First-principles data

At the DFT-PBEsol level, In4AlP2Sb3 in #44 (remark: without LO-TO splitting) shows a top optical phonon of 338 cm⁻¹.
At the MACE-MPA-0 (machine-learned potential) level, Ca2ZnO3 in #71 (remark: without LO-TO splitting) shows a top optical phonon of 448 cm⁻¹.
According to rVV10, C11H6ClO3P in P-1 (at 3 GPa) (remark: without LO-TO splitting) has a top optical phonon of 3212 cm⁻¹.
According to PET-OMat-S (machine-learned potential), Ta4Ga3Al in Pmm2 (remark: without LO-TO splitting) has a top optical phonon of 417 cm⁻¹.
At the MACE-MPA-0 (machine-learned potential) level, Au2InSn in #160 (remark: without LO-TO splitting) shows a top optical phonon of 118 cm⁻¹.
According to SevenNet-0 (machine-learned potential), NbMoCo3Al3 in #25 (remark: without LO-TO splitting) has a top optical phonon of 369 cm⁻¹.
According to DFT-r2SCAN, LiTiRhGe in #216 (remark: without LO-TO splitting) has a top optical phonon of 439 cm⁻¹.
According to MACE-MPA-0 (machine-learned potential), Y5ScAl2O2 in #38 (remark: without LO-TO splitting) has a top optical phonon of 267 cm⁻¹.
According to DFT-HSE06, Zr2NbMo3 in #166 (remark: without LO-TO splitting) has a top optical phonon of 318 cm⁻¹.
At the DFT-PBEsol level, La2Mo4O15 in #14 (-0.5% biaxial strain in the (001) plane) (remark: without LO-TO splitting) shows a top optical phonon of 987 cm⁻¹.
At the PET-OMAD-S+D3(BJ) (machine-learned potential) level, C17H22B10 in #2 (at 1 GPa) (remark: without LO-TO splitting) shows a top optical phonon of 3133 cm⁻¹.
At the PET-OMAD-S (machine-learned potential) level, Ag5Cd4 in #139 (remark: without LO-TO splitting) shows a top optical phonon of 152 cm⁻¹.
According to r2SCAN+D3(BJ), C2H4N2S2 in #14 (at 2 GPa) (remark: without LO-TO splitting) has a top optical phonon of 3185 cm⁻¹.
According to MACE-MPA-0 (machine-learned potential), ScPt2Ga in #123 (remark: without LO-TO splitting) has a top optical phonon of 256 cm⁻¹.
At the SevenNet-0 (machine-learned potential) level, Al4ZrGeS10 in #38 (remark: without LO-TO splitting) shows a top optical phonon of 422 cm⁻¹.
According to DFT-PBEsol, K5CuO2Te in #123 (remark: without LO-TO splitting) has a top optical phonon of 627 cm⁻¹.